Simulation summary

compound	symmetry	method	remark	magnetization M [μB per atom]
ordered Hg0.125Zn0.875Te	F-43m, cubic	r2SCAN+rVV10	-	0.00
Nd3Si6N11	P4bm, tetragonal	HSEsol	4f moments left out	0.00